Relaxed structures from a DFT study of these cases:
- a regular Si-Si bond with added 2 H near the interface of SiO2 on Si0.75Ge0.25(001) strained to Si
- a regular Si-Si bond near the interface of SiO2 on Si0.75Ge0.25(001) strained to Si

They can include metastable forms and reference structures, such as a clean host or a free molecule. Learned potentials proposed many of the starting structures, and made any amorphous part.

A periodic cell (Ge20H8O69Si113, charge +2), relaxed in r2SCAN:
210
Lattice="10.8886 0 0 0 10.8886 0 0.5327 0.1803 30.2467" pbc="T T T"
O 2.831 8.196 0.148
O 8.348 2.711 0.242
Si 4.415 4.121 0.629
Si 1.67 7.104 0.582
Si 3.951 9.318 0.62
Si 1.294 1.281 0.705
Si 7.266 1.571 0.749
Si 7.466 7.374 0.743
Si 9.151 9.102 0.731
Si 9.464 3.78 0.824
Si 2.825 5.418 1.835
Si 0.109 8.206 1.949
Si 5.597 8.2 1.928
Si 2.844 0.041 1.958
Si 5.701 2.774 2.039
Si 8.339 5.524 1.951
Si 8.305 10.849 2.079
Si 0.067 2.614 2.171
Si 4.221 6.773 3.242
Si 4.235 1.404 3.306
Si 1.521 4.073 3.307
Si 1.488 9.551 3.324
Si 7.021 4.149 3.38
Si 9.719 6.805 3.356
Si 6.87 9.548 3.39
Si 9.631 1.274 3.5
Si 2.889 8.17 4.631
Si 2.897 2.759 4.691
Ge 0.157 5.411 4.742
Ge 5.552 5.442 4.721
Si 8.317 8.184 4.688
Si 8.331 2.752 4.759
Ge 0.143 10.816 4.819
Ge 5.526 10.908 4.767
Ge 1.54 1.389 6.124
Si 4.213 4.074 6.136
Ge 1.557 6.831 6.107
Ge 6.966 6.832 6.118
Si 4.174 9.495 6.116
Ge 6.95 1.404 6.152
Si 9.682 4.054 6.156
Si 9.632 9.471 6.168
Si 0.148 2.719 7.529
Si 5.569 2.75 7.527
Si 2.89 5.442 7.515
Si 8.321 5.421 7.496
Si 0.136 8.146 7.508
Si 5.566 8.185 7.496
Si 2.862 10.867 7.504
Si 8.315 10.882 7.518
Si 4.201 1.373 8.842
Si 9.659 1.366 8.889
Si 1.536 4.059 8.864
Si 6.971 4.073 8.878
Si 4.231 6.822 8.88
Si 9.672 6.78 8.854
Si 1.501 9.505 8.861
Si 6.943 9.522 8.858
Si 2.902 2.732 10.243
Ge 11.023 5.388 10.24
Si 8.313 8.147 10.189
Si 2.878 8.191 10.243
Ge 5.55 10.896 10.223
Si 8.323 2.736 10.271
Ge 5.59 5.424 10.265
Ge 11.016 10.854 10.263
Ge 1.548 6.768 11.631
Si 9.617 9.463 11.604
Si 4.203 9.558 11.642
Ge 1.548 1.365 11.65
Ge 6.902 1.397 11.665
Si 4.236 4.056 11.671
Si 9.678 4.057 11.685
Ge 6.998 6.814 11.668
Si 10.973 8.095 12.945
Si 8.226 10.791 12.946
Si 11.071 2.721 13.033
Si 5.572 8.211 12.967
Si 5.551 2.758 13.129
Si 2.921 5.406 13.051
Si 8.353 5.424 13.081
Si 2.919 10.921 13.084
Si 9.548 1.321 14.197
Si 1.517 9.384 14.226
Si 4.274 6.871 14.341
Si 1.586 4.038 14.426
Si 9.731 6.773 14.449
Si 6.877 9.512 14.402
Si 6.995 4.095 14.468
Si 4.2 1.429 14.561
Si 11.077 10.897 15.308
Si 8.375 2.641 15.722
Si 2.806 8.111 15.697
Si 8.325 8.186 15.713
Ge 11.113 5.391 15.828
Ge 5.723 5.649 15.797
Ge 5.596 10.907 15.887
Si 3.039 2.962 15.992
O 1.087 0.964 16.241
H 10.549 10.113 16.652
Si 10.073 3.617 16.997
Si 3.89 9.667 17.02
Si 7.272 1.163 17.159
Si 4.193 4.594 17.157
Si 1.794 6.571 17.157
Si 9.213 9.587 17.292
Ge 7.173 6.867 17.36
Si 0.802 2.011 17.469
O 2.317 2.608 17.492
O 3.025 5.629 17.7
H 2.948 10.603 17.69
O 8.342 10.886 17.684
H 6.286 8.195 17.886
H 9.605 3.976 18.345
O 6.763 2.009 18.448
O 5.029 4.032 18.434
O 1.062 7.271 18.437
O 9.796 8.844 18.595
O 11.182 1.14 18.733
Si 5.072 8.779 18.767
Si 6.292 3.369 19.189
O 7.551 4.411 19.267
O 9.646 6.295 19.294
Si 10.623 7.603 19.29
Si 8.07 5.928 19.507
O 5.719 10.031 19.548
O 4.74 7.585 19.797
Si 10.925 1.212 20.343
O 9.337 1.163 20.715
O 5.827 3.01 20.666
O 11.053 8.11 20.748
O 0.691 2.598 20.821
O 7.757 6.359 21.026
O 0.711 10.754 20.958
Si 5.586 10.45 21.134
O 4.565 0.783 21.297
O 3.245 3.021 21.267
Si 4.549 7.647 21.442
Si 4.668 2.372 21.597
O 1.546 4.981 21.637
O 7.05 10.884 21.59
O 3.018 7.258 21.733
Si 10.95 9.447 21.679
Si 1.744 3.361 21.787
Si 8.605 0.275 21.88
O 4.96 9.154 21.879
O 9.371 9.736 21.917
O 5.506 6.601 22.18
Si 7.015 6.109 22.473
Si 2.297 6.068 22.581
O 7.034 4.545 22.891
O 5.168 2.624 23.105
O 0.822 9.192 23.063
O 8.72 1.037 23.282
O 1.443 2.808 23.266
O 3.45 5.247 23.358
O 7.651 7.004 23.645
O 1.314 6.701 23.677
Si 6.222 3.557 23.911
H 1.884 3.185 24.036
Si 0.65 8.07 24.225
O 9.986 7.772 24.439
O 7.201 2.589 24.743
Si 8.089 1.231 24.76
O 5.382 4.493 24.923
Si 3.908 5.154 24.904
Si 8.574 7.245 24.965
O 7.19 10.809 25.127
O 2.773 4.187 25.542
O 3.98 6.624 25.554
O 1.317 8.582 25.578
O 8.736 5.832 25.747
O 9.328 1.435 25.768
O 7.97 8.392 25.934
O 5.445 8.837 25.928
H 2.781 10.601 26.02
Si 6.881 9.575 26.152
O 0.758 2.703 26.375
Si 4.532 7.692 26.649
Si 2.132 9.459 26.674
Si 2.034 3.576 26.847
Si 10.162 2.253 26.883
O 9.357 3.626 27.213
Si 8.967 5.203 27.228
O 3.263 8.458 27.3
O 3.098 2.625 27.596
O 6.923 10.213 27.641
O 5.265 4.167 27.65
O 5.391 6.846 27.739
O 1.623 4.814 27.787
O 1.105 10.004 27.796
O 10.171 6.049 27.936
O 5.364 1.465 27.968
O 7.589 5.371 28.045
O 10.358 1.225 28.125
Si 4.556 2.832 28.257
Si 6.007 5.46 28.318
Si 6.154 0.257 28.716
Si 0.583 5.553 28.776
Si 11.02 10.794 28.813
O 9.911 9.761 29.402
O 1.389 6.755 29.496
O 5.114 10.21 29.533
H 7.714 7.319 29.556
O 7.228 0.958 29.691
O 4.421 3.126 29.847
O 10.941 4.468 29.843
O 5.757 5.386 29.927
H 2.344 2.396 29.953
O 0.94 0.347 30.139

A periodic cell (Ge20H8O69Si113), relaxed in r2SCAN:
210
Lattice="10.8886 0 0 0 10.8886 0 0.5327 0.1803 30.2467" pbc="T T T"
O 2.841 8.193 0.138
O 8.355 2.711 0.233
Si 4.447 4.12 0.644
Si 1.678 7.105 0.58
Si 3.957 9.321 0.608
Si 1.308 1.296 0.696
Si 7.487 7.382 0.726
Si 9.17 9.117 0.719
Si 7.277 1.576 0.76
Si 9.474 3.782 0.809
Si 2.836 5.413 1.823
Si 2.848 0.038 1.945
Si 8.354 5.527 1.934
Si 0.123 8.211 1.944
Si 5.611 8.2 1.906
Si 5.721 2.774 2.056
Si 8.32 10.85 2.077
Si 0.073 2.614 2.16
Si 4.238 6.768 3.224
Si 4.246 1.393 3.297
Si 1.534 4.066 3.293
Si 9.733 6.801 3.343
Si 1.506 9.549 3.319
Si 7.047 4.151 3.378
Si 6.882 9.539 3.376
Si 9.649 1.271 3.494
Si 2.907 8.159 4.619
Si 2.907 2.746 4.676
Ge 0.17 5.402 4.726
Ge 5.566 5.436 4.707
Si 8.326 8.172 4.675
Si 8.349 2.745 4.752
Ge 0.161 10.813 4.81
Ge 5.538 10.895 4.755
Ge 1.561 1.38 6.119
Ge 6.968 1.388 6.135
Si 9.702 4.042 6.145
Si 4.228 4.057 6.113
Ge 1.573 6.816 6.09
Ge 6.979 6.816 6.108
Si 4.195 9.477 6.104
Si 9.649 9.46 6.144
Si 0.165 2.707 7.52
Si 5.582 2.73 7.502
Si 2.905 5.42 7.493
Si 8.336 5.402 7.482
Si 0.148 8.132 7.482
Si 5.582 8.163 7.488
Si 2.883 10.846 7.49
Si 8.334 10.861 7.497
Si 4.234 1.341 8.824
Si 9.686 6.768 8.829
Si 1.515 9.483 8.837
Si 6.977 9.49 8.838
Si 9.68 1.34 8.867
Si 1.552 4.049 8.851
Si 6.982 4.047 8.853
Si 4.238 6.795 8.862
Si 2.921 2.7 10.206
Si 8.332 2.702 10.238
Ge 5.609 5.405 10.238
Ge 11.039 5.395 10.218
Si 8.342 8.123 10.189
Si 2.873 8.155 10.223
Ge 5.583 10.848 10.197
Ge 11.032 10.822 10.243
Ge 1.58 1.325 11.614
Ge 6.95 1.327 11.638
Si 4.248 4.026 11.621
Si 9.679 4.051 11.62
Si 9.665 9.426 11.613
Si 4.227 9.498 11.598
Ge 1.531 6.774 11.651
Ge 7.008 6.79 11.654
Si 11.082 2.716 12.931
Si 5.576 2.7 13.034
Si 2.938 5.39 12.998
Si 8.369 5.392 13.047
Si 10.992 8.103 13.042
Si 5.569 8.164 12.963
Si 8.286 10.743 12.955
Si 2.951 10.853 13.029
Si 9.668 1.304 14.139
Si 1.568 4.024 14.323
Si 4.294 6.778 14.343
Si 1.62 9.391 14.31
Si 6.986 4.021 14.367
Si 6.907 9.444 14.39
Si 4.245 1.358 14.451
Si 9.649 6.768 14.493
Si 10.994 10.751 15.377
Si 8.385 2.597 15.594
Ge 5.727 5.487 15.74
Si 2.974 2.824 15.814
Ge 11.109 5.358 15.759
Si 7.998 7.902 15.813
Si 2.926 8.068 15.764
H 9.984 9.64 15.807
Ge 5.609 10.858 15.823
O 0.412 0.401 16.871
Si 10.027 3.587 16.892
Si 4.148 4.412 17.035
Si 7.301 1.135 17.053
O 2.164 2.208 17.125
Si 1.813 6.48 17.122
Si 4.085 9.566 17.122
Si 9.025 9.42 17.15
Si 0.623 1.889 17.498
Ge 6.57 6.978 17.481
O 8.418 10.869 17.513
O 2.984 5.437 17.614
H 3.063 10.555 17.575
H 9.501 3.986 18.209
O 4.955 3.812 18.319
O 9.984 8.862 18.307
O 6.845 1.951 18.382
O 1.056 7.081 18.44
Si 5.437 8.887 18.885
H 6.938 9.08 18.915
O 0.367 1.697 19.055
Si 6.246 3.265 19.128
O 9.482 6.347 19.1
Si 10.563 7.558 19.132
O 7.426 4.378 19.277
Si 7.882 5.962 19.335
O 5.074 10.281 19.747
O 4.972 7.694 19.945
Si 10.809 1.342 20.544
O 5.71 2.829 20.578
O 10.902 8.112 20.61
O 9.192 1.218 20.741
O 7.722 6.376 20.92
O 0.538 10.767 20.898
O 3.146 3.076 21.286
Si 5.322 10.531 21.312
O 0.491 2.561 21.412
Si 4.627 7.697 21.527
Si 10.776 9.431 21.548
O 6.88 10.911 21.554
Si 4.579 2.448 21.668
O 3.094 7.2 21.719
Si 8.434 0.261 21.828
O 4.399 0.855 21.803
O 9.197 9.714 21.808
O 1.487 4.985 21.861
Si 1.729 3.371 22.04
O 4.883 9.19 22.118
O 5.595 6.696 22.349
Si 7.13 6.197 22.417
Si 2.345 6.109 22.65
O 7.173 4.647 22.912
O 0.655 9.184 22.934
O 5.133 2.944 23.096
O 8.63 0.963 23.266
O 3.496 5.297 23.442
O 7.922 7.083 23.526
O 1.737 2.847 23.561
O 1.42 6.829 23.751
Si 6.29 3.712 23.904
H 2.303 3.275 24.212
Si 0.72 8.205 24.208
Si 8.062 1.27 24.736
O 7.195 2.64 24.704
O 10.137 7.854 24.72
O 5.517 4.66 24.974
Si 4.001 5.22 24.962
Si 8.657 7.304 24.952
O 7.148 10.885 25.196
O 1.535 8.919 25.387
O 2.928 4.196 25.639
O 3.974 6.679 25.63
O 9.342 1.5 25.702
O 8.727 5.876 25.734
O 7.934 8.423 25.88
O 5.422 8.899 26.004
Si 6.876 9.612 26.168
H 2.962 10.794 26.275
O 0.785 2.746 26.4
Si 4.518 7.745 26.714
Si 2.212 9.603 26.681
Si 10.168 2.292 26.841
Si 2.073 3.598 26.876
O 9.357 3.661 27.181
Si 8.963 5.237 27.203
O 3.233 8.506 27.344
O 3.094 2.629 27.669
O 5.257 4.19 27.671
O 1.061 10.035 27.736
O 6.964 10.21 27.678
O 1.641 4.854 27.786
O 5.374 6.884 27.804
O 10.168 6.068 27.932
O 5.39 1.477 27.956
O 7.584 5.396 28.026
O 10.322 1.25 28.082
Si 4.576 2.837 28.274
Si 6.008 5.484 28.331
Si 6.166 0.265 28.719
Si 0.581 5.568 28.768
Si 11.008 10.834 28.773
O 9.919 9.796 29.395
O 1.374 6.768 29.504
H 7.743 7.327 29.538
O 5.104 10.224 29.518
O 7.221 0.966 29.711
O 10.944 4.463 29.819
O 4.481 3.106 29.869
O 5.793 5.383 29.944
H 2.39 2.443 29.993
O 0.964 0.402 30.071

A periodic cell (Ge20H8O69Si113, charge +2), relaxed in r2SCAN:
210
Lattice="10.8886 0 0 0 10.8886 0 0.5327 0.1803 30.2467" pbc="T T T"
O 8.364 2.716 0.247
O 2.855 8.198 0.157
Si 4.439 4.134 0.614
Si 1.695 7.106 0.596
Si 3.97 9.322 0.634
Si 1.315 1.277 0.698
Si 9.176 9.112 0.745
Si 7.283 1.573 0.75
Si 9.481 3.78 0.837
Si 7.49 7.38 0.755
Si 2.856 5.424 1.845
Si 5.621 8.207 1.94
Si 2.86 0.045 1.968
Si 5.719 2.785 2.035
Si 8.362 5.53 1.964
Si 0.135 8.214 1.961
Si 8.329 10.86 2.093
Si 0.086 2.605 2.175
Si 4.257 1.413 3.308
Si 1.545 4.072 3.307
Si 4.247 6.78 3.259
Si 1.511 9.559 3.342
Si 7.039 4.155 3.389
Si 9.744 6.813 3.366
Si 6.895 9.554 3.403
Si 9.656 1.282 3.523
Si 2.924 2.766 4.699
Ge 0.186 5.417 4.745
Ge 5.58 5.451 4.742
Si 2.918 8.181 4.651
Si 8.345 8.193 4.702
Ge 5.551 0.032 4.774
Si 8.354 2.767 4.775
Ge 0.175 10.827 4.845
Ge 1.581 6.837 6.118
Ge 6.998 6.842 6.14
Si 4.209 9.509 6.133
Ge 1.585 1.401 6.152
Ge 6.975 1.413 6.165
Si 4.237 4.079 6.15
Si 9.71 4.074 6.169
Si 9.656 9.481 6.184
Si 0.177 2.735 7.538
Si 5.597 2.758 7.544
Si 2.913 5.449 7.527
Si 8.361 5.443 7.526
Si 0.166 8.161 7.52
Si 5.603 8.204 7.517
Si 2.921 10.883 7.541
Si 8.339 10.892 7.535
Si 4.27 1.383 8.904
Si 9.693 1.377 8.892
Si 1.555 4.073 8.883
Si 7.003 4.078 8.889
Si 4.258 6.835 8.88
Si 9.703 6.818 8.889
Si 1.533 9.524 8.869
Si 6.975 9.542 8.896
Si 2.911 8.208 10.24
Si 8.356 8.198 10.242
Si 2.921 2.74 10.259
Si 8.359 2.736 10.281
Ge 5.623 5.443 10.257
Ge 11.052 5.417 10.264
Ge 5.633 10.913 10.323
Ge 11.049 10.874 10.27
Ge 1.582 6.806 11.641
Ge 1.571 1.368 11.677
Si 4.27 4.067 11.65
Si 9.683 4.076 11.681
Ge 7.015 6.836 11.666
Si 9.683 9.518 11.667
Si 4.211 9.56 11.669
Ge 7.053 1.396 11.786
Si 11.105 2.771 13.025
Si 2.982 5.452 13.024
Si 11.021 8.127 12.978
Si 5.608 8.236 12.979
Si 5.573 2.76 13.105
Si 8.348 5.432 13.072
Si 2.909 10.899 13.121
Si 8.447 10.842 13.179
Si 1.51 9.408 14.333
Si 9.708 1.545 14.44
Si 1.619 4.102 14.359
Si 6.919 4.154 14.444
Si 9.709 6.807 14.405
Si 4.297 6.897 14.355
Si 6.934 9.498 14.421
Si 4.24 1.404 14.513
Ge 11.142 5.472 15.738
Si 8.266 8.087 15.742
Si 8.257 2.78 15.764
Ge 5.591 5.585 15.836
Si 2.854 8.097 15.755
O 10.755 1.028 15.851
Si 2.928 2.833 15.872
Ge 5.643 10.907 15.861
Si 0.373 10.262 16.134
O 1.948 2.079 17.004
Si 9.929 3.873 16.953
Si 4.02 9.636 17.048
Si 7.309 1.128 17.157
Si 0.348 2.031 17.224
Si 4.071 4.426 17.165
Si 1.791 6.535 17.181
Si 9.317 9.528 17.181
H 1.37 10.451 17.202
Ge 7.13 6.744 17.364
O 8.386 10.835 17.554
O 2.914 5.465 17.738
H 3.194 10.62 17.795
H 6.434 8.162 17.961
O 4.991 3.865 18.386
H 9.652 4.188 18.356
O 1.009 7.207 18.443
O 6.795 1.906 18.492
O 10.848 1.227 18.57
O 9.704 8.75 18.563
Si 5.195 8.739 18.787
Si 6.269 3.272 19.187
O 7.508 4.334 19.277
Si 10.557 7.561 19.28
O 9.601 6.24 19.357
Si 8.022 5.858 19.514
O 5.788 10.003 19.591
O 4.816 7.549 19.809
Si 10.783 1.259 20.21
O 0.653 2.609 20.649
O 9.234 1.245 20.722
O 5.771 2.958 20.663
O 11 8.114 20.72
O 0.591 10.778 20.755
O 7.667 6.308 21.016
O 3.181 3.002 21.234
Si 5.553 10.445 21.158
O 4.487 0.749 21.272
Si 4.544 7.627 21.443
Si 4.595 2.337 21.582
O 1.488 4.98 21.57
Si 10.883 9.495 21.573
Si 1.66 3.353 21.687
O 3.002 7.231 21.654
O 6.975 10.946 21.682
O 9.308 9.781 21.843
Si 8.547 0.322 21.889
O 4.924 9.142 21.887
O 5.468 6.603 22.251
Si 2.235 6.076 22.512
Si 6.976 6.075 22.486
O 6.977 4.507 22.885
O 0.776 9.29 22.96
O 5.085 2.596 23.092
O 1.286 2.78 23.145
O 8.725 1.042 23.308
O 3.354 5.25 23.331
O 1.242 6.775 23.559
O 7.673 6.955 23.635
H 1.698 3.136 23.939
Si 6.148 3.525 23.896
Si 0.625 8.162 24.123
O 9.964 7.886 24.403
O 7.125 2.561 24.734
Si 8.057 1.232 24.77
O 5.307 4.481 24.888
Si 3.842 5.16 24.868
Si 8.594 7.262 24.943
O 7.178 10.795 25.13
O 2.715 4.2 25.524
O 3.944 6.63 25.516
O 1.348 8.665 25.453
O 8.837 5.863 25.732
O 9.277 1.471 25.794
O 7.935 8.368 25.926
O 5.417 8.84 25.927
H 2.8 10.65 26.042
Si 6.861 9.563 26.152
O 0.741 2.695 26.382
Si 4.489 7.691 26.623
Si 2.116 9.49 26.622
Si 2.017 3.577 26.842
Si 10.139 2.27 26.9
O 9.362 3.659 27.235
Si 8.988 5.241 27.226
O 3.211 8.457 27.26
O 3.105 2.64 27.579
O 5.289 4.161 27.631
O 6.916 10.203 27.641
O 5.334 6.84 27.722
O 1.05 10.005 27.726
O 1.611 4.812 27.79
O 5.366 1.463 27.971
O 7.58 5.436 27.983
O 10.174 6.072 27.98
O 10.337 1.237 28.138
Si 4.564 2.839 28.244
Si 6.002 5.474 28.288
Si 6.162 0.259 28.719
Si 0.594 5.558 28.795
Si 11.023 10.801 28.793
O 9.928 9.774 29.418
O 1.416 6.751 29.513
O 5.126 10.217 29.548
H 7.738 7.323 29.568
O 7.243 0.96 29.691
O 4.432 3.143 29.834
O 10.963 4.469 29.863
O 5.779 5.392 29.902
H 2.375 2.419 29.977
O 1.001 0.347 30.085

A periodic cell (Ge20H8O69Si113), relaxed in r2SCAN:
210
Lattice="10.8886 0 0 0 10.8886 0 0.5327 0.1803 30.2467" pbc="T T T"
O 2.852 8.175 0.146
O 8.362 2.696 0.233
Si 4.446 4.123 0.609
Si 1.69 7.084 0.585
Si 3.965 9.302 0.625
Si 1.31 1.276 0.685
Si 7.277 1.56 0.745
Si 7.495 7.371 0.738
Si 9.18 9.111 0.726
Si 9.48 3.762 0.821
Si 2.853 5.403 1.835
Si 8.363 5.514 1.948
Si 0.133 8.198 1.947
Si 5.621 8.188 1.929
Si 2.848 0.024 1.953
Si 5.72 2.772 2.033
Si 8.324 10.844 2.085
Si 0.076 2.586 2.169
Si 4.254 1.391 3.297
Si 1.544 4.048 3.3
Si 4.249 6.757 3.251
Si 1.512 9.536 3.336
Si 7.046 4.137 3.384
Si 9.744 6.794 3.355
Si 6.895 9.532 3.395
Si 9.653 1.261 3.519
Si 2.919 8.155 4.646
Si 2.923 2.74 4.694
Ge 0.186 5.396 4.738
Ge 5.581 5.426 4.736
Si 8.344 8.168 4.698
Si 8.353 2.744 4.774
Ge 0.175 10.804 4.839
Ge 5.551 10.899 4.766
Ge 1.588 1.372 6.148
Si 4.24 4.05 6.146
Ge 1.584 6.811 6.116
Ge 7 6.813 6.136
Si 4.214 9.481 6.128
Ge 6.976 1.387 6.163
Si 9.714 4.048 6.166
Si 9.66 9.454 6.181
Si 0.18 2.706 7.535
Si 5.598 2.728 7.546
Si 2.917 5.419 7.526
Si 8.362 5.414 7.525
Si 0.169 8.133 7.522
Si 5.606 8.172 7.515
Si 2.924 10.853 7.537
Si 8.342 10.863 7.533
Si 4.277 1.342 8.904
Si 9.698 1.348 8.894
Si 1.559 4.041 8.881
Si 7.005 4.05 8.89
Si 4.259 6.805 8.883
Si 9.706 6.785 8.89
Si 1.541 9.494 8.87
Si 6.985 9.502 8.892
Si 2.926 2.703 10.254
Si 8.36 2.705 10.282
Ge 5.63 5.418 10.261
Ge 11.057 5.386 10.265
Si 2.908 8.173 10.25
Si 8.367 8.165 10.252
Ge 11.058 10.843 10.272
Ge 5.638 10.86 10.316
Si 4.272 4.032 11.642
Ge 1.583 1.333 11.681
Si 9.683 4.05 11.684
Ge 1.574 6.774 11.655
Ge 7.02 6.81 11.68
Si 4.225 9.51 11.68
Si 9.71 9.477 11.678
Ge 7.059 1.34 11.768
Si 11.111 2.743 13.018
Si 2.989 5.423 13.02
Si 11.025 8.087 13.025
Si 5.609 8.189 13.015
Si 5.58 2.706 13.069
Si 8.357 5.407 13.084
Si 2.92 10.857 13.125
Si 8.451 10.795 13.166
Si 9.712 1.507 14.423
Si 1.612 4.087 14.353
Si 6.9 4.101 14.4
Si 4.32 6.803 14.39
Si 1.569 9.347 14.366
Si 6.968 9.456 14.435
Si 4.251 1.373 14.497
Si 9.654 6.816 14.465
Si 8.265 2.765 15.712
Ge 11.142 5.471 15.736
O 10.753 0.988 15.817
Ge 5.665 5.507 15.844
Si 8.128 7.988 15.85
Si 2.96 8.08 15.807
Ge 5.653 10.876 15.828
Si 2.927 2.804 15.855
Si 0.363 10.214 16.118
Si 9.911 3.863 16.925
O 1.93 2.045 16.962
Si 7.314 1.126 17.104
Si 4.082 4.386 17.137
Si 9.277 9.493 17.138
Si 4.183 9.564 17.141
Si 0.331 2.016 17.185
Si 1.813 6.525 17.183
H 1.339 10.409 17.209
Ge 6.695 6.989 17.489
O 8.425 10.863 17.489
O 2.916 5.42 17.711
H 3.238 10.592 17.654
H 9.591 4.142 18.328
O 6.817 1.909 18.441
O 4.928 3.789 18.398
O 0.997 7.153 18.45
O 9.769 8.804 18.535
O 10.843 1.249 18.555
Si 5.532 8.844 18.891
H 7.01 9.073 19.015
Si 6.242 3.238 19.176
Si 10.515 7.542 19.237
O 7.425 4.346 19.296
O 9.517 6.263 19.254
Si 7.896 5.927 19.379
O 5.084 10.239 19.734
O 5.012 7.651 19.933
Si 10.74 1.264 20.186
O 5.741 2.814 20.64
O 9.183 1.246 20.675
O 0.614 2.603 20.677
O 10.932 8.088 20.703
O 0.529 10.773 20.723
O 7.655 6.343 20.951
O 3.164 3.061 21.218
Si 5.334 10.503 21.293
Si 4.619 7.674 21.501
Si 10.81 9.487 21.521
O 6.888 10.906 21.529
O 1.47 5.004 21.586
O 3.069 7.214 21.64
Si 4.562 2.411 21.667
Si 1.638 3.373 21.675
Si 8.437 0.31 21.796
O 4.386 0.817 21.775
O 9.242 9.789 21.821
O 4.906 9.159 22.104
Si 7.056 6.152 22.439
O 5.519 6.642 22.364
Si 2.261 6.102 22.49
O 7.104 4.598 22.926
O 0.713 9.317 22.913
O 5.049 2.891 23.122
O 8.573 1.058 23.221
O 1.299 2.81 23.153
O 3.344 5.266 23.354
O 1.272 6.825 23.537
O 7.832 7.042 23.55
H 1.776 3.166 23.909
Si 6.201 3.682 23.916
Si 0.682 8.219 24.1
O 10.069 7.932 24.568
Si 8.008 1.277 24.711
O 7.102 2.625 24.745
O 5.394 4.662 24.927
Si 3.871 5.208 24.87
Si 8.641 7.311 24.923
O 7.135 10.852 25.142
O 1.505 8.787 25.353
O 2.806 4.179 25.547
O 3.871 6.672 25.545
O 9.284 1.502 25.685
O 8.811 5.898 25.719
O 7.925 8.408 25.885
O 5.405 8.857 25.935
Si 6.848 9.589 26.13
H 2.874 10.747 26.159
O 0.754 2.7 26.343
Si 4.474 7.713 26.631
Si 2.162 9.55 26.616
Si 10.135 2.276 26.816
Si 2.031 3.574 26.822
O 9.363 3.664 27.172
Si 8.974 5.244 27.191
O 3.22 8.5 27.296
O 3.077 2.628 27.614
O 5.266 4.147 27.627
O 6.917 10.199 27.637
O 5.325 6.836 27.712
O 1.017 9.997 27.675
O 1.594 4.814 27.754
O 5.35 1.448 27.963
O 7.566 5.408 27.963
O 10.154 6.061 27.976
O 10.303 1.229 28.053
Si 4.551 2.823 28.245
Si 5.988 5.463 28.269
Si 6.154 0.247 28.71
Si 11.007 10.816 28.739
Si 0.581 5.541 28.775
O 9.928 9.794 29.402
O 1.406 6.727 29.504
O 5.122 10.201 29.539
H 7.742 7.309 29.552
O 7.228 0.954 29.685
O 4.451 3.12 29.837
O 10.961 4.441 29.838
O 5.774 5.383 29.886
O 1.008 0.395 30.003
H 2.399 2.454 30.02
